Computed values

Zn2SnO4 (P4122) with Mo on 12.5% of the Zn sites (3.1×10²¹ cm⁻³), periodic array of neutral dopants, site beside 6 O, at the undoped r2SCAN lattice
functional: r2SCAN
remark: not checked against measurements
SOC correction to E_F − E_C in a rigid-band model of the pristine host at equal electron density: -0.001 eV

MgZnO₂ (Pmc2₁) with 6.25% Si substitution for Mg (1.3×10²¹ cm⁻³), ordered alloy, periodic dopants in charge state q = 0, undoped lattice parameters from r2SCAN
functional: r2SCAN
remark: not checked against measurements
SOC correction to E_F − E_C in a rigid-band model of the pristine host at equal electron density: -0.001 eV